Simulation summary

[transition-state theory on HSE06-D3(BJ)//r2SCAN+rVV10] Si(100)-(2×1), with one H on each dimer atom, carrying the product of Si-H* + Ru(tmm)(CO)3 → Si-Ru(CO)3(tmm·H)*, H2 adsorbed, 1.18 nm² supercell, gas pressure 10 Pa (remark: not checked against measurements; the precursor's own reaction is doubtful): log10 of the equilibrium fractional coverage by the intact molecule, ignoring reactions (250 °C) = -7.0
[transition-state theory on optB88-vdW//r2SCAN+rVV10] amorphous SiO2 with 4.1 OH per nm², H2 adsorbed on a full inhibitor layer of octylphosphonic acid (bound by OctPO3H2 + OH* → PC8H18O3* + H2O; 4.1 per nm²), 1.45 nm² cell, gas at 10 Pa (remark: r2SCAN+rVV10 missed its lab check on layers' densities and losses; one patch of a glass that a learned potential made; the reference surface relaxed to a lower form; the slab has a lower form): log10 of the equilibrium fractional coverage by the intact molecule, ignoring reactions (250 °C) = -8.2
[transition-state theory on HSE06-D3(BJ)//r2SCAN+rVV10] hydroxylated (0001) surface of hexagonal La2O3 with 10.0 OH groups per nm², RuO4 adsorbed, 1.20 nm² supercell, gas pressure 10 Pa (remark: not checked against measurements; an electron probably moves on adsorption; its electronic state is in doubt; the slab has a lower form; the surface has many forms, and lower ones may exist): log10 of the equilibrium fractional coverage by the intact molecule, ignoring reactions (250 °C) = -3.8
[transition-state theory on rev-vdW-DF2//r2SCAN+rVV10] pristine Mo(110), Mo(CO)6 adsorbed on a full inhibitor layer of hexanethiol (bound by HexSH → C6H13S* + ½ H2; 5.9 per nm²), 1.54 nm² supercell, gas pressure 10 Pa (remark: not checked against measurements; with estimated vibrations): log10 of the equilibrium fractional coverage by the intact molecule, ignoring reactions (250 °C) = -10.4
[transition-state theory on HSE06-D3(BJ)//r2SCAN+rVV10] adsorbate-free amorphous HfO2, tricarbonyl(trimethylenemethane)ruthenium adsorbed on a full inhibitor layer of (dimethylamino)trimethylsilane (bound by SiMe3(NMe2) → SiC3H9* + C2H6N*; 0.8 per nm²), 1.19 nm² supercell, gas pressure 10 Pa (remark: not checked against measurements; one patch of a glass that a learned potential made; with estimated vibrations): log10 of the equilibrium fractional coverage by the intact molecule, ignoring reactions (250 °C) = -3.3
[transition-state theory on optB88-vdW//r2SCAN+rVV10] clean c-TaN(100), distorted, pyridine adsorbed, 1.54 nm² supercell, gas pressure 10 Pa (remark: not checked against measurements; a structure isn't fully relaxed; its electronic state is in doubt; the ideal slab's distortion is peculiar to this cell): log10 of the equilibrium fractional coverage by the intact molecule, ignoring reactions (250 °C) = 0.0
[transition-state theory on rev-vdW-DF2//r2SCAN+rVV10] clean TiN (100) facet, trihydrido(trimethylamine)aluminium adsorbed on a full inhibitor layer of butanethiol (bound by BuSH → C4H9S* + ½ H2; 5.6 per nm²), less one molecule per cell,, 1.78 nm² supercell, gas pressure 10 Pa (remark: not checked against measurements; its electronic state is in doubt; the adsorbed precursor has a lower state, perhaps behind a barrier; the reference layer relaxed to a lower form; with estimated vibrations): log10 of the equilibrium fractional coverage by the intact molecule, ignoring reactions (250 °C) = -9.7
[transition-state theory on optB88-vdW//r2SCAN+rVV10] bare Ru(0001), HfCl4 adsorbed on a full inhibitor layer of p-toluidine (bound by toluidine → C7H8N* + ½ H2; 1.9 per nm²), less one molecule per cell,, 1.57 nm² cell, gas at 10 Pa (remark: not checked against measurements; with estimated vibrations): log10 of the equilibrium fractional coverage by the intact molecule, ignoring reactions (250 °C) = 0.0
[transition-state theory on HSE06-D3(BJ)//r2SCAN+rVV10] amorphous Al2O3 surface with 7.2 F atoms per nm², MoCl5 adsorbed on a full inhibitor layer of aniline (bound by aniline → aniline*; 0.9 per nm²), 1.11 nm² supercell, gas pressure 10 Pa (remark: not checked against measurements; one patch of a glass that a learned potential made; the slab has a lower form; with estimated vibrations): log10 of the equilibrium fractional coverage by the intact molecule, ignoring reactions (400 °C) = -6.7
[transition-state theory on r2SCAN+rVV10] model Ru native oxide: disordered RuO2 overlayer on Ru(0001), 3.8 OH per nm², pentakis(dimethylamido)tantalum adsorbed, 1.57 nm² supercell, gas pressure 10 Pa (remark: not checked against measurements; one patch of a glass that a learned potential made): log10 of the equilibrium fractional coverage by the intact molecule, ignoring reactions (250 °C) = 0.0
[transition-state theory on rev-vdW-DF2//r2SCAN+rVV10] pristine Cu(111), tricarbonyl(trimethylenemethane)ruthenium adsorbed on a full inhibitor layer of imidazole (bound by imidazole → C3H3N2* + ½ H2; 6.1 per nm²), less one molecule per cell,, 1.48 nm² supercell, gas pressure 10 Pa (remark: not checked against measurements; with estimated vibrations): log10 of the equilibrium fractional coverage by the intact molecule, ignoring reactions (250 °C) = -9.9
[transition-state theory on r2SCAN+rVV10] β-Si3N4(0001) terminated with 6.0 Cl/nm² and 6.0 NH/nm², tricarbonyl(trimethylenemethane)ruthenium adsorbed, 1.50 nm² supercell, gas pressure 10 Pa (remark: not checked against measurements): log10 of the equilibrium fractional coverage by the intact molecule, ignoring reactions (250 °C) = -10.1
[transition-state theory on optB88-vdW//r2SCAN+rVV10] bare W(110), SiH3(NSi2H6) adsorbed on a full inhibitor layer of butanethiol (bound by BuSH → C4H9S* + ½ H2; 6.1 per nm²), less one molecule per cell,, 1.48 nm² cell, gas at 10 Pa (remark: not checked against measurements; the reference layer relaxed to a lower form; with estimated vibrations): log10 of the equilibrium fractional coverage by the intact molecule, ignoring reactions (250 °C) = -7.2
[transition-state theory on r2SCAN+rVV10] bare Rh(111), HfCl4 adsorbed on a full inhibitor layer of (dimethylamino)trimethylsilane (bound by SiMe3(NMe2) → SiC5H14N* + ½ H2; 2.0 per nm²), less one molecule per cell,, 0.99 nm² cell, gas at 10 Pa (remark: not checked against measurements; r2SCAN+rVV10's magnetism here may be an artefact; with estimated vibrations): log10 of the equilibrium fractional coverage by the intact molecule, ignoring reactions (250 °C) = 0.0
[transition-state theory on optB88-vdW//r2SCAN+rVV10] Cu2O(100) with 5.6 bridging OH per nm² (a model of copper's native oxide), carrying the product of Ru(C6H6)(chd) → C12H13Ru* + H* (by C-H scission, and then H2O leaves to the gas, taking the surface's OH with it), H2 adsorbed, 1.43 nm² supercell, gas pressure 10 Pa (remark: not checked against measurements; the precursor's own reaction is doubtful): log10 of the equilibrium fractional coverage by the intact molecule, ignoring reactions (250 °C) = -7.7
[transition-state theory on rev-vdW-DF2//r2SCAN+rVV10] bare W-terminated (0001) WC, tetrakis(dimethylamido)hafnium adsorbed on a full inhibitor layer of aniline (bound by aniline → C6H6N* + ½ H2; 3.4 per nm²), 0.88 nm² supercell, gas pressure 10 Pa (remark: not checked against measurements; crowded by its periodic images; the layer has a lower form; with estimated vibrations): log10 of the equilibrium fractional coverage by the intact molecule, ignoring reactions (250 °C) = -7.8
[transition-state theory on r2SCAN+rVV10] amorphous MoO3 with 4.1 OH/nm² (model of the native oxide on Mo), MoO2Cl2 adsorbed on a full inhibitor layer of acetic acid (bound by AcOH + OH* → C2H3O2* + H2O; 4.1 per nm²), less one molecule per cell,, 1.46 nm² supercell, gas pressure 10 Pa (remark: not checked against measurements; a structure isn't fully relaxed; one patch of a glass that a learned potential made; the reference layer relaxed to a lower form; with estimated vibrations): log10 of the equilibrium fractional coverage by the intact molecule, ignoring reactions (400 °C) = -9.3
[transition-state theory on optB88-vdW//r2SCAN+rVV10] pristine Co(0001), tetrakis(dimethylamido)hafnium adsorbed on a full inhibitor layer of butylphosphonic acid (bound by BuPO3H2 → PC4H10O3* + ½ H2; 5.4 per nm²), less one molecule per cell,, 1.47 nm² supercell, gas pressure 10 Pa (remark: not checked against measurements; with estimated vibrations): log10 of the equilibrium fractional coverage by the intact molecule, ignoring reactions (250 °C) = -6.8
[transition-state theory on optB88-vdW//r2SCAN+rVV10] hydroxylated monoclinic ZrO2 (-111) surface with a bridging OH density of 4.5 nm⁻², tetrakis(dimethylamido)zirconium adsorbed on a full inhibitor layer of acetylacetone (enol) (bound by Hacac + OH* → C5H7O2* + H2O; 3.0 per nm²), 1.33 nm² supercell, gas pressure 10 Pa (remark: not checked against measurements; with estimated vibrations): log10 of the equilibrium fractional coverage by the intact molecule, ignoring reactions (250 °C) = -7.7